DFT results

HSE06 predicts that Ca5N5Pa (C2/m) has a calculated smallest direct band-gap energy Eg,dir of 0.84 eV, a calculated Eg^SOC of 0.61 eV and a calculated spin-orbit-corrected direct band-gap energy of 0.61 eV.

r²SCAN+rVV10 gives C6H12Cl4N2O2Sn (P-1) a C11 of 23.2 GPa, a C12 of 9.8 GPa, a C13 of 8.3 GPa, a C22 of 27.1 GPa, a C23 of 6.8 GPa and a C33 of 17.7 GPa.